Calculated properties

monoclinic MgCu₂SiS₃Se (Cm, no. 8) was studied in SevenNet-0 (machine-learned potential), where its bulk modulus equals 69 GPa. Within optPBE-vdW, orthorhombic Nb₅Pd (Cmmm, no. 65) (biaxially strained by +1% in the (010) plane) is found to have a volume of 17.8 Å³/atom.